| compound | space group | case | method | remark | result |
|---|---|---|---|---|---|
| amorphous In3GaZn2O8 capped with amorphous HfO2 | - | Zn atom (bonded to 5 O at 1.89 to 2.25 Å; 3.0 Å from the defect's centre; 1.1 Å into the amorphous In3GaZn2O8 from the interface) at an O vacancy with added NH (charge +6; 0.7 Å into the amorphous In3GaZn2O8 from the interface) in a stack | PBEsol ΔSCF on HSE06 geometries | atoms' shifts narrowly missed their lab check; one small model of the interface; includes a wider rearrangement of the stack; atoms move off their sites; the passivant doesn't stay bonded at the defect; a lower structure may be missing | core-level shift (CLS) of Zn 2p from its mean binding energy inside the pristine (defect-free) amorphous In3GaZn2O8 1.17 eV; initial-state contribution to the Zn 2p core-level shift relative to the mean line position inside defect-free amorphous In3GaZn2O8 1.17 eV; Zn 2p binding energy shift arising from final-state effects, relative to the average line inside the amorphous In3GaZn2O8 in the absence of the defect 0.00 eV |
| reaction Hf(HCl)(NH2)CpCl* → Hf(NH2)CpCl* + HCl* on Hf/N-terminated HfN(100) | - | - | harmonic transition-state theory on rev-vdW-DF2 | this method missed its lab check on barriers; a reactant or product has no intact minimum | decadic logarithm of the forward rate coefficient in s⁻¹ at 200 °C 11.3; decadic logarithm of the forward rate coefficient in s⁻¹ at 300 °C 11.4; decadic logarithm of the forward rate coefficient in s⁻¹ at 400 °C 11.6 |
| reaction TiCpCl3* → Ti(cyclo[CCHCHCHCH])Cl3* + H* on Al-terminated Al3Ti(110) precovered with 7.1 CH3 per nm² | - | 1.4 nm² cell | rev-vdW-DF2 | this method missed its lab check on clean surfaces' barriers; an adsorbed state may be short-lived; the layer has a lower arrangement that the search missed; the search may have missed a lower arrangement of the layer; the layer is metastable | activation energy (E_a) relative to the adsorbed reactant state 2.11 eV |
| F-43m phase of BAs with Si-for-As substitution at 6.25% of the As positions (doping level 2.3×10²¹ cm⁻³) | - | periodic array of neutral dopants, at the undoped r2SCAN lattice, no spin-orbit coupling | TASK on r²SCAN geometries | not checked against measurements | dopant scattering strength for holes 0.52 eV from the band edge at scattering vector 0.93 Å⁻¹, as rms matrix element times cell volume 62 eV Å³ |
| ZnInGaO4 | R3m | lead-on-indium substitution (Pb_In), ordered model, charge +1, no free-carrier scattering, averaged over directions | PBEsol (partly with r²SCAN force constants) + T-matrix and Boltzmann transport | the same calculation in r2SCAN missed its lab check on dopants that give free carriers; the defect's scattering is probably a little low; the real, disordered material conducts heat much less well | k_L (300 K, defect conc. 1e17 cm⁻³) 22.7 W m-1 K-1; lattice component of the thermal conductivity at 300 K with 1 × 10¹⁸ defects per cm³ 22.7 W m-1 K-1; lattice thermal conductivity at 300 K for a defect concentration of 1 × 10¹⁹ cm⁻³ 22.4 W m-1 K-1; κ_L at 300 K with 1 × 10²⁰ defects/cm³ 20.1 W m-1 K-1; κ_ph (T = 300 K, n_def = 1 × 10²¹ cm⁻³) 13.3 W m-1 K-1 |
| a-InGaZnO (In:Ga:Zn = 2:1:2) | - | Zn atom (bonded to 4 O; 3.02 Å from the defect) at interstitial H (charge -1; as a hydroxyl; nearest metals In at 2.7 Å, Zn at 2.7 Å, Zn at 2.7 Å, Ga at 2.9 Å and Zn at 3.0 Å) | LAK on r²SCAN geometries | such values missed their lab check; a learned potential made the glass; metals trap two of the electrons, and in HSE06 such forms are almost never as stable as charge +1; includes a lasting rearrangement of the glass | ⁶⁷Zn quadrupolar coupling constant C_Q 21.3 MHz |
| TiSi | Pnma | K impurity, rich limits set by the pure elements or spontaneous vacancies, ignoring other compounds | PBEsol on r²SCAN geometries | the same calculation in r2SCAN missed its lab check; this route is in doubt | equilibrium activation energy Q for diffusion via Si vacancies in the Ti-rich limit, measured from its lowest-energy site 2.05 eV; equilibrium activation energy for diffusion by the Si vacancy mechanism, relative to its most stable site (Si-rich limit) 6.28 eV |
| fluorine-passivated wurtzite ZnO(10-10) with 11.9 fluorine atoms per nm² | - | ligand transfer F* + SiHCl3 → Cl* + SiHFCl2, which hands Cl to a top Zn atom (originally bonded to 4 F and 1 O), 1.34 nm² cell | ωB97M-V//r²SCAN+rVV10 | r2SCAN+rVV10 missed its lab check on barriers; a higher saddle may lie on the way; the saddle covers only a later part of the step; the surface is metastable, as it has a lower form | ΔE‡ relative to the adsorbed state 0.43 eV; E_TS relative to the separated reactants -0.11 eV |
| stibnite Sb2S3 | Pnma | Zn on Sb's site, on the 4c site with 6 S neighbours at a mean 2.84 Å | DD-RSH-CAM | this method missed its lab check | (+/-) CTL above the VBM 0.61 eV; (+/-) CTL below the CBM 1.20 eV |
| OH⁻-induced Ge–O bond breaking in the oxidized-SiGe model compound Ge(OH)3-OSiH3 in water | - | 6 further explicit waters, etchant at 1 mol/L, associative path | r²SCAN-D4/SMD//B3LYP-D4 | this method missed its lab check; the change with temperature is unreliable | log10 of the pseudo-first-order Eyring rate constant per bond in s⁻¹ at 80 °C and 1 mol/L etchant 8.5 |
| hydrogen-free silicon oxycarbide glass with 9 atomic percent carbon (simulated as Si42C10O64) | - | reaction Si-O + CH3OH → Si-OCH3 + H-O of one molecule with one Si-O bond, at one 1.63 Å bond picked as typical, with the attacked Si bonded to 4 O, and the leaving O to 2 Si at an angle of 134° to the bond | r²SCAN+rVV10 | this method missed its lab check on reaction energies; the glass is a bond-switching model | ΔE_r with respect to the isolated gas molecule and the empty glass host (exothermic if < 0) 0.76 eV |
| Al(acac)(CH3) → Al(CH3) + acac, all adsorbed on Rh(100) | - | acac: acetylacetonate | rev-vdW-DF2 | this method puts whole depositions too far uphill | reaction energy with each species adsorbed separately 0.59 eV |
| monoclinic ZrO2 | P21/c | N on O's site next to interstitial F, charge -1, spin 1/2, on the O site with 3 Zr at a mean 2.09 Å, about C1 symmetry, nucleus: N with 3 Zr at 2.12 to 2.18 Å and 1 F at 2.16 Å, part of the defect and with the most spin | hybrid DFT (HSE06) | this charge is never the stable one | ¹⁴N principal hyperfine coupling constant (smallest in magnitude) -11.0 MHz; principal component of A(¹⁴N) with the second-largest magnitude -11.6 MHz; largest-magnitude principal value of the ¹⁴N hyperfine tensor 100 MHz; core-polarization correction to the ¹⁴N Fermi-contact hyperfine coupling -38.5 MHz |
| (100) germanium with a 2×1 dimer reconstruction and every dimer atom singly H-terminated | - | etch step (*Ge)2GeCl2 → the surface without it + GeCl2(g) (GeCl2 leaving; once the site has reacted with 1 HCl), 1.28 nm² cell | r²SCAN+rVV10 | not checked against measurements | reaction energy, products adsorbed (before desorption) 2.00 eV |
| hydroxylated (001) surface of monoclinic HfO2, with 7.6 bridging OH per square nanometre | - | ordered monolayer of the aminosilane C8H21NSi (O-H* + R-SiMe2(NMe2) → O-SiMe2R* + HNMe2, R = butyl), 2.53 molecules per nm², 2 per cell | BEEF-vdW on rev-vdW-DF2 geometries | not checked against measurements | reaction energy per molecule relative to the uncoated surface and gas-phase molecules (negative = favorable) -0.80 eV |
| Al(CH3)2ClI* dissociating to Al(CH3)ClI* + CH3* on Al/Cu-terminated η2 CuAl(001) in the b < c < a axis convention | - | - | harmonic transition-state theory on optB88-vdW//rev-vdW-DF2 | the same calculation in rev-vdW-DF2 missed its lab check on barriers | decadic logarithm of the forward rate coefficient in s⁻¹ at 200 °C 1.8; decadic logarithm of the forward rate coefficient in s⁻¹ at 300 °C 3.6; decadic logarithm of the forward rate coefficient in s⁻¹ at 400 °C 4.8; log10 of the backward rate constant in site⁻¹ s⁻¹ at 300 °C and unit coverages -0.9 |
| Nb2N | P-31m | Si migration by the interstitial mechanism | DFT (r2SCAN) | not checked against measurements | energy of the true interstitial relative to the lowest-energy configuration, in which it occupies a host site 0.72 eV |
| Mg3CdTe4 | P-43m | Cr on Mg's site, an ordered alloy | hybrid DFT (HSE06) | this method missed its lab check | max. stable charge state q 1 e; lowest stable defect charge state -1 e |
| sapphire (Al2O3) | - | carbon-on-oxygen substitution (C_O) | G₀W₀@r²SCAN + r²SCAN relaxation energies | a charge may not be stable; an unsure finite-size correction; the carriers may be the host's own; the host's gap may be too narrow; not converged with the cell's size; not checked against measurements | (6+/5+) CTL above the VBM 1.00 eV |
| SiO2 on Si(001) under 1.5% biaxial compression | - | O atom (bonded to 2 Si at 1.55 to 1.70 Å with an angle of 173°; 3.2 Å from the defect's centre; 5.7 Å into the amorphous SiO2 from the interface) at interstitial H (charge -1; 5.1 Å into the amorphous SiO2 from the interface) in a stack | hybrid DFT (HSE06) | one small model of the interface | q_IAO(O) in the ground state -0.93 e |
| elementary step AlCl3* → AlCl2* + Cl* on Al3Sc(111) (Al/Sc termination, N(CH3)2 precoverage 4.3 nm⁻²) | - | 1.16 nm² cell | rev-vdW-DF2 | this method missed its lab check on clean surfaces' barriers; the saddle has no imaginary mode on a rigid slab; the surface itself rearranges | E_TS − E(gas-phase reactant) -0.97 eV |
| 4H-SiC | - | chlorine–vacancy defect pair (Cl_C–Vac_Si), in its lowest form at each charge | DFT (r2SCAN) | not checked against measurements | ΔV_rel (q = -1, E_F = E_V) 8.0 Å3; relaxation volume of the defect with charge -1, electron chemical potential at the CBM 7.6 Å3; strain derivative of the defect formation energy, dE_f/dε, for biaxial tension in the (001) plane, q = -1, E_F at the VBM -152 meV/%; lowest slope of formation energy vs. tensile strain among defect orientations, uniaxial stress along [100], charge -1, Fermi level at the valence band maximum -110 meV/%; upper limit over orientations of the formation energy vs. tensile strain slope, uniaxial stress along [100], charge -1, Fermi energy at the valence band edge -36 meV/% |
| gaseous SiFI3 | - | name: fluorotriiodosilane | binary-encounter-Bethe (BEB) theory on Hartree-Fock orbitals with an ωB97M-V threshold | this method missed its lab check | maximum of the total ionization cross section σ_ion(E) for electron collisions 17.9 Å² |
| Ta | Im-3m | Nb substituting for Ta at a ⟨100⟩ edge dislocation, Burgers vector ⟨100⟩, line along ⟨011⟩, glide plane (011), one defect per 9.3 Å of line | DFT (PBEsol) | - | d_NN(Nb) at the dislocation core 2.66 Å; q_Löwdin(Nb) at the dislocation core 0.16 e; distance r from the core center, most stable site 1.7 Å; excess Voronoi cell volume at its preferred segregation site in the solute-free core 23.6 % |